DFT results

- Sr4Ti3O10 in the Ruddlesden-Popper structure with 1 substitutional Pb on the Sr sublattice per 2-formula-unit cell, σ = 0, P1, ideal-RP-cell axes, a ≤ b: PBEsol on r²SCAN+rVV10 geometries (remark: this method missed its lab check) optical dielectric constant along the a axis 6.11, ε∞ (E ∥ b) 6.04, optical dielectric constant along the c axis 5.86
- AlN(10-10) with NH2 and H coadsorbed on all surface Al and N sites, respectively (one per site), reaction NH2* + H2O2 → OOH* + NH3 (surface group's replacement), cell area 0.93 nm²: HSE06-D3(BJ)//r²SCAN+rVV10 theoretical thin-slab Eg including surface states prior to reaction 4.91 eV, top of the slab's occupied states referenced to vacuum before the step -5.93 eV, slab LUMO energy relative to vacuum before the reaction step -1.01 eV
- zinc-blende GaAs (F-43m), Ir on Ga's site, charge +1, spin 1/2, about C3v symmetry, nucleus: As with 1 Ir at 2.40 Å and 3 Ga at 2.48 Å, 2.4 Å from the atom with the most spin: HSE (remark: sensitive to the k-mesh; rough, as it's sensitive to the k-mesh; the isotropic part lacks core polarization; in a test radical the isotropic part was over 25% off the all-electron value) smallest-magnitude principal value of the ⁷⁵As hyperfine tensor 135 MHz, intermediate-magnitude principal value of the ⁷⁵As hyperfine tensor 135 MHz, principal HFCC A(⁷⁵As), greatest in magnitude 282 MHz
- diffusion of Pt along the coincidence interface between Ir(111) and Ti-terminated TiN(111), coincidence-site match of 16:13 surface cells, θ = 13.9°, TiN strain 0.8%, 0.8%: r²SCAN (remark: this method missed its lab check; an idealized interface; metastable, as the host can rebuild around the defect) vacancy-mediated migration barrier of substitutional Pt on Ir sites along [-101], as an Pt–vacancy pair 2.33 eV, vacancy-mediated migration barrier of substitutional Pt on Ir sites along [1-21], as an Pt–vacancy pair 2.33 eV
- Co on the Al sublattice at the Σ5 (310)[001] symmetric tilt GB of Cu3Au-type Al3Sc, solute concentration at the boundary of 1 atom/1.06 nm²: RPBE (remark: not checked against measurements) E_seg at the most stable segregation site, relative to a substitutional site in bulk Al3Sc (negative if bound) -1.28 eV
- amorphous InGaZnO_x (In/Ga/Zn molar ratio 1/4/1), O atom (bonded to 3 Ga and 1 Zn; 2.39 Å from the defect) at an O vacancy holding two H (charge +2; as one H on metal and a hydroxyl; the missing O was bonded to 1 In, 1 Ga and 2 Zn; nearest metals Zn at 1.9 Å, Zn at 2.0 Å, Ga at 2.2 Å, In at 2.4 Å and Ga at 3.5 Å): HSE06 on r²SCAN geometries (remark: such values missed their lab check; a learned potential made the glass; the structure isn't a minimum in HSE06) ¹⁷O quadrupolar coupling constant C_Q -1.47 MHz
- amorphous In-Ga-Zn oxide (In:Ga:Zn = 2:3:1), O atom (of a hydroxyl; neighbours In at 2.14 Å (which has 5 O), In at 2.37 Å (6 O), In at 2.43 Å (5 O); H at 0.986 Å; 0.99 Å from the defect) at interstitial H (charge +1; as a hydroxyl; nearest metals In at 2.5 Å, In at 2.6 Å, In at 2.8 Å, In at 2.9 Å and Ga at 3.1 Å), 1 eV broadening, energy scale calibrated to ZnO's measured peak: r²SCAN with a full core hole (remark: such values missed their lab check; a learned potential made the glass) oxygen K-edge photoabsorption onset (defined by σ reaching 0.25 Mb) 533.20 eV, spectral centroid Ec of the oxygen K-edge absorption in the range 528 to 548 eV 538.88 eV, O K-edge NEXAFS peak position (1st of 3) 534.7 eV, absorption peak position E_peak at the O K edge (peak 2 of 3) 537.1 eV, energy of the 3rd of 3 peaks in the O K-edge XAS spectrum 540.6 eV
- SiH3Cl* → SiH3* + Cl* on the Si-terminated MnP-type RhSi(011) surface (b < a < c setting) with 12.6 Si nm⁻² preadsorbed, supercell area of 1.58 nm²: rev-vdW-DF2 (remark: this method missed its lab check on clean surfaces' barriers; the search may have missed a lower arrangement of the layer; it binds differently on the clean surface; the clean surface's value is doubtful) transition-state destabilisation relative to the clean surface, both energies referenced to the gas (positive = less stable) 0.72 eV
- Si0.5Ge0.5(100)-(2×1):H (one H per dimer atom), etch step (*Ge)(*Si)(*SiH)Ge(OH) + H2O(g) → (*Ge)(*SiH)Ge(OH)2 + *SiH (H2O breaking the Ge-Si back bond), at the Ge initially bonded to O (1.81 Å), Si (2.40 Å), Si (2.48 Å) and Ge (2.45 Å), breaking its 2.40 Å bond, 1.22 nm² cell: rev-vdW-DF2//r²SCAN+rVV10 (remark: r2SCAN+rVV10 missed its lab check on barriers; one random arrangement of the alloy) activation energy Ea with respect to the adsorbed reactant state 1.73 eV, ETS (relative to separated reactants) 1.27 eV, Ea,rev 1.00 eV
- rutile stannic oxide, Si incorporated on the O sublattice: HSE (remark: this charge state isn't settled) displacement of Si from the lattice site in charge state +6 1.71 angstrom, displacement of Si from the lattice site in charge state +4 1.74 angstrom
- 2H-MoS2 (P63/mmc) with 6.25% of the S atoms replaced by As (2.3×10²¹ cm⁻³), layered bulk, neutral dopants in a periodic supercell, undoped r2SCAN+rVV10 lattice parameters, without SOC: TASK on r²SCAN+rVV10 geometries (remark: not checked against measurements) energy of the conduction valley at K relative to the valley between Γ and K (undoped host) -0.072 eV
- β-gallium(III) oxide (C2/m), Ga vacancy next to Ca incorporated on the Ga sublattice, Ga sites with 4 O ligands, mean bond length 1.84 Å, and 6 O ligands, mean bond length 2.00 Å, net spin moment 0 μB when the charge is -2 and 1 μB when it is -3, metastable geometry at charge -2: HSE (remark: one charge is never the lowest (negative U); may be a broken-symmetry spin state; the pair isn't bound at some charges; an unsure charge correction; the carrier changes its orbital on the way; the host also self-traps holes; such barriers missed their lab check, and real ones can be far lower) Marcus-theory energy barrier to hole capture, initial charge -3 0.04 eV
- cubic NiGa(100) surface (Pm-3m), outermost Ga atom of a stepped slab, thickness 17.3 Å, in-plane cell 4.07 Å × 4.07 Å: r²SCAN (remark: r2SCAN probably overstates the clean faces' magnetism) net Bader charge 0.21 e, nearest Ga–Ni separation 2.402 angstrom
- α-quartz SiO2(10-10) with 7.6 vicinal silanols per nm², reaction O-H* + SiH3(NiPr2) → O-SiH3* + HNiPr2 (first ligand exchange), 1.31 nm² supercell: rev-vdW-DF2//r²SCAN+rVV10 (remark: r2SCAN+rVV10 missed its lab check on barriers) forward barrier from an intermediate state 0.15 eV, TS energy vs. separated reactants -0.51 eV, reverse barrier (largest rise from a minimum to a saddle) 0.37 eV, overall barrier height, largest energy difference between any state and a later, higher one, counting desorption 0.29 eV
- SiH2I2* → SiHI2* + H* on Ru/Si-terminated RuSi(110) (CsCl-type) with 5.1 I per nm² already adsorbed, supercell area of 0.97 nm²: RPBE//rev-vdW-DF2 transition-state energy referenced to the vapour-phase reactant 1.86 eV
- amorphous gallium zinc oxide with an atomic Ga:Zn ratio of 1:5, Ga atom (neighbours O at 1.84, 1.85 and 1.86 Å; H at 1.62 Å; nearest metal Zn at 3.02 Å; 1.62 Å from the defect) at an O vacancy holding two H (charge +2; as one H on metal and a hydroxyl; the missing O was bonded to 2 Ga and 1 Zn; nearest metals Ga at 1.7 Å, Zn at 2.0 Å, Ga at 2.9 Å, Zn at 3.0 Å and Ga at 3.3 Å): LAK ΔSCF on r²SCAN geometries (remark: not checked against measurements; a learned potential made the glass; without the cell's charged background, about 0.2 eV higher per unit of positive charge) Ga 2p core-level shift (CLS) from the mean Ga binding energy in the pristine film 0.44 eV
- amorphous InGaZnO_x (In/Ga/Zn molar ratio 1/3/6), Zn atom (bonded to 4 O at 1.93 to 2.02 Å) (the higher in coupling of 2 such), quenched, defect-free, sample ID 5: r²SCAN with semicore states (remark: such values missed their lab check; a learned potential made the glass) C_Q(⁶⁷Zn) 27.4 MHz
- bare Mo(110), one impact of a neutral 5 eV Cl atom, incident along the normal, on a line that passes 0.87 Å from Mo at the top and 0.84 Å from Mo 2.1 Å below the top, slab at 0 K, at the moment of the greatest force on the projectile: PBEsol on r²SCAN geometries (remark: not checked against measurements; one trajectory, not a mean) E_pot − E_pot(slab at rest, projectile at ∞) 0.86 eV
- amorphous In2O3, O atom (bonded to 4 In at 2.11 to 2.64 Å), defect-free, quenched sample 5: r²SCAN with semicore states (remark: such values missed their lab check; a learned potential made the glass) ¹⁷O quadrupolar coupling constant C_Q 2.03 MHz
- an O vacancy with added N near the interface of SiO2 on the polar faces of GaN, 0.7 Å into the amorphous SiO2 from interface 1, the Ga face, (0001), of GaN against SiO2: HISS (remark: one site in one model; shallow levels aren't counted) stable charge state q at EF = EV (GaN) 1 e, stable charge q at the GaN conduction-band edge Fermi level position -1 e
- amorphous InGaZnO_x (In/Ga/Zn molar ratio 1/1/2), Zn atom (bonded to 5 O; to 3 O without the defect; 3.83 Å from the defect) at an O vacancy (charge 0; the missing O was bonded to 2 In and 1 Ga; nearest metals Ga at 1.5 Å, In at 1.7 Å, In at 2.2 Å, Ga at 3.3 Å and Ga at 3.5 Å): HSE06 on r²SCAN geometries (remark: such values missed their lab check; a learned potential made the glass) C_Q(⁶⁷Zn) 26.4 MHz
- amorphous InGaZnO_x (In/Ga/Zn molar ratio 3/1/1), O atom (bonded to 3 In; to 4 In without the defect; 3.64 Å from the defect) at an O vacancy holding two H (charge 0; as two H on metals; the missing O was bonded to 2 In and 1 Ga; nearest metals In at 1.8 Å, Ga at 2.0 Å, In at 2.9 Å, Zn at 3.1 Å and In at 3.3 Å): LAK on r²SCAN geometries (remark: such values missed their lab check; a learned potential made the glass; includes a lasting rearrangement of the glass) ¹⁷O quadrupolar coupling constant C_Q 3.25 MHz
- amorphous gallium zinc oxide with an atomic Ga:Zn ratio of 1:2, O atom (bonded to 1 Ga and 3 Zn at 1.88 to 2.02 Å), quenched, defect-free, sample ID 6: r²SCAN with semicore states (remark: such values missed their lab check; a learned potential made the glass) ¹⁷O quadrupolar coupling constant C_Q 2.14 MHz
- amorphous Al2O3 film with TaN(001) top and bottom electrodes and 4.8 × 10¹⁴ cm⁻² of extra oxygen, N atom (bonded to 4 Ta at 2.06 to 2.38 Å and 1 La at 2.48 Å; bonded to the added La; in the electrode's outer plane) at La on Ta's site (0.8 Å outside the electrode's outer plane) in a stack: r²SCAN (remark: one small model of the interface; the stack has a lower, rebuilt form; includes a wider rearrangement of the stack; atoms move off their sites) topological (Bader) charge of N in the ground state -1.71 e
- unmodified aluminum (111), ordered monolayer of the phosphonic acid C18H39O3P (R-PO(OH)2 → RPO3H* + ½ H2, R = octadecyl), coverage 3.63 molecules nm⁻², 1 per surface cell: rev-vdW-DF2 (remark: not checked against measurements) work function Φ of the uncoated substrate 4.27 eV
- Mo at the Σ9 (114)[1-10] symmetric tilt grain boundary in fcc Rh, one solute atom per 1.23 nm²: RPBE (remark: only its sign in r2SCAN was checked against measurements; the fracture surfaces are metastable) Rice-Wang ΔW_sep per solute, most favorable free-surface site on either side of the fracture (< 0 embrittling) -0.27 eV
- wurtzite gallium(III) nitride, S incorporated on the N sublattice next to Mn incorporated on the Ga sublattice, charge 0, spin 5/2, about Cs symmetry, nucleus: S with 3 Ga at 2.23 to 2.25 Å and 1 Mn at 2.33 Å, part of the defect, 2.33 Å from the atom with the most spin: DD-PBE0 on HSE06 geometries (remark: the isotropic part lacks core polarization) isotropic ³³S hyperfine constant 6.15 MHz, ³³S anisotropic hf interaction constant b (A_parallel = a_iso + 2b) 0.74 MHz
- α-AlF3(01-12) with one added AlF3 unit, reaction Al(OH)3* → Al(OH)3(g) at the added Al atom (originally bonded to 5 F), 1.92 nm² cell: RPBE//r²SCAN+rVV10 (remark: not checked against measurements; a state is an ion pair, not a neutral adsorbed molecule) desorption energy of the volatile etch product 2.79 eV
- hexagonal vanadium mononitride (P-6m2), vacancy-assisted Re migration, at a V lattice site with a paired V vacancy, rich limits bounded by the pure elements or by spontaneously forming vacancies, no competing compounds included: optB86b-vdW on r²SCAN geometries (remark: the same calculation in r2SCAN missed its lab check; diffusion in real samples may be far faster) activation energy for diffusion including vacancy formation in the vanadium-rich limit 7.17 eV, activation energy for diffusion including vacancy formation in the nitrogen-rich limit 4.44 eV
- GeSe2 glass, reaction Se-Se + CH3OH → Se-OCH3 + H-Se of one molecule with one Se-Se bond, at one 2.31 Å bond picked for a low product, with the attacked Se bonded to 1 Se and 1 Ge, and the leaving Se to 1 Se and 1 Ge at an angle of 108° to the bond: transition-state theory on r²SCAN+rVV10 (remark: not checked against measurements; a learned potential made the glass; the highest of 2 saddles; no tunnelling or back reaction) common logarithm of the preexponential factor A in s⁻¹ (T = 900 °C, zero-point contribution included) 12.4
- amorphous InGaZnO_x (In/Ga/Zn molar ratio 2/1/3), Ga atom (with a share of the trapped electrons; neighbours O at 1.87, 1.88 and 1.91 Å; nearest metal In at 2.58 Å; 2.49 Å from the defect) at interstitial H (charge -1; as a hydroxyl; nearest metals Zn at 2.4 Å, Ga at 2.5 Å, Ga at 2.5 Å, Ga at 2.6 Å and Zn at 3.3 Å): r²SCAN (remark: such values missed their lab check; a learned potential made the glass; metals trap two of the electrons, and in HSE06 such forms are almost never as stable as charge +1; includes a lasting rearrangement of the glass; the sign means little, as η is near 1) gallium-71 quadrupolar coupling C_Q -14.4 MHz, quadrupole asymmetry parameter η 0.97
- amorphous indium zinc oxide with an atomic In:Zn ratio of 5:1, O atom (neighbours In at 2.10 Å (which has 5 O), In at 2.12 Å (5 O), In at 2.18 Å (6 O), In at 2.54 Å (6 O)), quenched, defect-free, sample ID 4: LAK ΔSCF on r²SCAN geometries (remark: not checked against measurements; a learned potential made the glass) O 1s core-level shift (CLS) from the mean O binding energy in the pristine film -0.25 eV